Calculated properties

## polar o-phase of ZrO2 (Pca2₁), biaxial strain -3% in the (011) film plane, domain-wall-free polarization switching through the t-phase
r2SCAN+rVV10 results
remark: not checked against measurements
switching barrier: 31.2 meV per formula unit
spontaneous polarization (half the charge switched along c): 59.6 μC/cm²
spontaneous polarization (normal to the film): 43.4 μC/cm²

## a single Ta adatom on Cu(111) under 3% of biaxial tension
RPBE results
remark: not checked against measurements
hopping diffusion barrier in the easiest direction: 0.063 eV

## anatase TiO2 (space group I41/amd), Co on Ti's site, charge +1, spin 1, about Cs symmetry, nucleus: Co with 6 O at 1.77 to 1.94 Å, part of the defect and with the most spin
DD-PBE0 on HSE06 geometries results
remark: not checked against measurements; a lower, rearranged state exists
quadrupole coupling eQVzz/h of ⁵⁹Co: -112 MHz

## amorphous In-Ga-Zn oxide (In:Ga:Zn = 1:3:2), O atom (bonded to 1 In, 2 Ga and 1 Zn; 3.02 Å from the defect) at interstitial H (charge +1; as a hydroxyl; nearest metals Zn at 2.5 Å, Zn at 2.5 Å, In at 2.6 Å, In at 2.7 Å and In at 2.8 Å)
LAK on r2SCAN geometries results
remark: such values missed their lab check; a learned potential made the glass
quadrupole coupling C_Q of ¹⁷O: -1.03 MHz

## gaseous WH3(O)F
ωB97X-D3(BJ) results
dipole moment: 1.24 D

## Si dangling bond (backed by three O) with added S near the interface of SiO2 on Si0.75Ge0.25(110) strained to Si, within non-crystalline SiO2, 4.3 Å from interface no. 2
r2SCAN results
remark: one site in one model; the site was built around H, so may be tight; a lower structure may be missing; not checked against measurements
binding energy (positive if bound) relative to a free S atom (charge 0 before and after): 3.66 eV
binding energy (positive if bound) relative to a free S atom (Fermi level at the VBM of Si0.75Ge0.25): 3.36 eV
binding energy (positive if bound) relative to a free S atom (Fermi level at mid-gap of Si0.75Ge0.25): 3.86 eV
binding energy (positive if bound) relative to a free S atom (Fermi level at the CBM of Si0.75Ge0.25): 4.15 eV

## gas-phase abstraction TS for Nb(CH3)3Cl2 + Cl → Nb(CH2)(CH3)2Cl2 + HCl, on the doublet surface
ωB97X-D3(BJ) results
magnitude of the imaginary frequency: 1017 cm-1
Nb-Cl distance (additional bond between the two reactants): 3.47 Å
Nb-Cl Mayer bond order (additional bond between the two reactants): 0.16
total Hirshfeld charge on the first reactant's atoms: 0.16 e
net spin population on the first reactant's atoms: 0.64

## m-hafnium(IV) oxide, Zr_Hf-O_i pair, charge -1, spin 1/2, about C1 symmetry, nucleus: Zr with 8 O at 2.06 to 2.38 Å, part of the defect, 2.35 Å from the atom with the most spin
r2SCAN on HSE06 geometries results
remark: this charge is never the stable one; the isotropic part lacks core polarization; in a test radical the isotropic part was over 25% off the all-electron value
axial ⁹¹Zr hyperfine coupling b (A∥ = a + 2b): -0.39 MHz

## clean TiN(100) surface, W atom (in F4W; bonded to 4 F, and to N and 2 Ti of the surface) of the adsorbed product of the step WF5* → WF4* + F* (earlier: WF6 dissociates at its bond to F), adsorbate coverage of 0.86 per nm²
r2SCAN+rVV10 results
remark: the product may have lower forms
shortest bond length W-F: 2.00 Å
longest bond length W-F: 2.06 Å
bond length W-N (to the surface): 1.98 Å
bond length W-Ti (to the surface): 2.58 Å
height above the adsorbate-free surface's top heavy atom: 1.8 Å

## zinc-blende gallium monophosphide, Pd_Ga, net magnetization 2 μB (q = +1), 3 μB (q = 0)
DD-r2SCAN results
remark: the spin is unsure
mass-weighted displacement ΔQ between the charge states (+1/0): 1.34 amu^½ Å
largest displacement of an atom between the charge states (+1/0): 0.07 Å

## a-InGaO (In:Ga = 3:1), O atom (bonded to 3 In and 1 Ga; 2.73 Å from the defect) at an O vacancy (charge +2; the missing O was bonded to 3 In and 1 Ga; nearest metals In at 2.2 Å, Ga at 2.2 Å, In at 2.3 Å, In at 2.5 Å and In at 3.3 Å)
r2SCAN results
remark: such values missed their lab check; a learned potential made the glass; the structure isn't a minimum in HSE06
quadrupole coupling C_Q of ¹⁷O: 2.13 MHz
field-gradient asymmetry η: 0.43

## Zn4SeS3 (space group P-43m), Pd on Zn's site, an ordered alloy
r2SCAN results
remark: this charge state isn't settled
Bader charge of the Pd atom (defect charge +1): 0.50 e

## gas-phase protolysis MoH2Cp2 + CH3CH2OH → MoH(CH3CH2O)Cp2 + H2
ωB97X-D3(BJ) results
Mo-O distance (new bond in the first product): 2.03 Å
Mo-O Mayer bond order (new bond in the first product): 0.75
Hirshfeld charge on the Mo in the first product: 0.49 e
H-H distance (new bond in the second product): 0.76 Å
H-H Mayer bond order (new bond in the second product): 1.00

## reactant complex for gas-phase oxidative addition of Si2H6 to Mo(CH2CHCHCH2)2 to give Mo(CH2CHCHCH2)2(SiH3)2, on the triplet surface
ωB97X-D3(BJ) results
net spin population on the first reactant's atoms: 1.77

## TaN (tantalum(III) nitride) (space group P-62m, no. 189), Si_N, element-rich limits at μ_i = μ_i(pure element) or where a vacancy formation energy reaches zero, other compounds neglected
PBEsol on r2SCAN geometries results
remark: not checked against measurements; may not be converged with the cell's size
solution energy (Ta-rich, Si from bulk Si): 3.76 eV
solution energy (N-rich, Si from bulk Si): 6.45 eV

## the gas-phase protolysis MoI4 + H2O2 → Mo(OOH)I3 + HI
ωB97X-D3(BJ) results
reaction entropy at 298 K and 1 bar: 2.5 J/(mol K)
zero-point contribution to the reaction enthalpy: -10.8 kJ/mol

## wurtzite gallium mononitride (space group P63mc, no. 186), Ni_Ga, charge state -1, 2 unpaired electrons, free-carrier scattering neglected, directionally averaged
PBEsol (partly with r2SCAN force constants) + T-matrix and Boltzmann transport results
remark: the same calculation in r2SCAN missed its lab check on dopants that give free carriers; the defect's scattering is probably a little low; leaves out scattering by the defect's spin or reorientation; from a small supercell, whose images affect the defect strongly; sensitive to a small gap between the defect's levels
threshold defect concentration (lowering the lattice thermal conductivity at 300 K by 10%): 6.8e+18 cm⁻³
threshold defect concentration (lowering the lattice thermal conductivity at 300 K by 50%): 9.1e+19 cm⁻³

## β-trisilicon tetranitride (space group P63/m, no. 176), C_Si, net magnetization 0 μB (q = 0), 1 μB (q = -1)
HSE06 results
remark: one charge is never the lowest (negative U)
mass-weighted displacement ΔQ between the charge states (0/-1): 3.26 amu^½ Å
largest displacement of an atom between the charge states (0/-1): 0.49 Å

## a Ge vacancy near the interface of pseudomorphic Si0.5Ge0.5 on Si(001), 7.7 Å into the Si0.5Ge0.5 from interface 1, at a site bonded to 3 Ge + 1 Si
r2SCAN results
remark: one site in one model; one charge is only metastable; a nearby site is lower; a lower state of another sort isn't counted; the same calculation in HSE06 missed its lab check
transition level above valence band of Si0.5Ge0.5 (+1/0): -0.41 eV

## gaseous MoFCl5, name: pentachlorofluoromolybdenum
CCSD(T)//ωB97X-D3(BJ) results
remark: not checked against measurements; a large triples correction
vertical electron affinity: 4.54 eV

## grain-boundary diffusion of Re along the Σ11 (113)[1-10] symmetric tilt boundary of fcc Ir
RPBE results
remark: the same calculation in r2SCAN missed its lab check
activation energy including any defect formation (along [1-10]): 2.89 eV
activation energy including any defect formation (along [33-2]): 4.35 eV

## CH3N(CH)CHC(CH2)O* dissociation to CH3NCHC(CH2)O* and CH* on the mixed Ni/Si termination of NiSi(010) (b < a < c setting)
rev-vdW-DF2 results
remark: not checked against measurements
reaction energy (each species adsorbed separately): -0.68 eV

## SiOₓ glass (x = 1.75, simulated as Si40O70), reaction Si-O + H2 → Si-H + H-O of one molecule with one Si-O bond, for one representative 1.62 Å Si–O bond, attacked Si coordinated by 4 O, leaving O by 2 Si, Si–O–Si angle 125°
r2SCAN on r2SCAN+rVV10 geometries results
remark: barely checked against measurements; the glass is a bond-switching model; probably about 0.2 eV too low, to judge by coupled cluster on molecules
transition-state energy (relative to the free gas and the empty glass): 2.73 eV
activation barrier (from the molecule's lowest state beside the bond): 2.23 eV

## amorphous form of In2O3, In atom (bonded to 6 O at 2.09 to 2.43 Å), melt-quench model no. 5, without defects
r2SCAN with semicore states results
remark: such values missed their lab check, which had only other elements; a learned potential made the glass
quadrupole coupling C_Q of ¹¹⁵In: -218 MHz